Simulation summary

compound  system  theory  remark  C 1s BE (vs. E_vac of the adsorbate-free surface, one-point calibration to experiment) [eV]
amorphous SiO2 with a surface OH density of 4.1 nm⁻²  C atom (in C4H12N, which has no bond to the surface; bonded to 3 H and C; one of 3 alike) of reacted tBuNH2 (turned into C4H12N (with H from the slab, with no bond to the surface)), at a coverage of 0.69/nm²  PBEsol ΔSCF on r2SCAN+rVV10 geometries  its lab check passed, but had no case like this; one small patch, and a learned potential made the glass; the surface is metastable, as it has a lower form; other products may be lower  290.71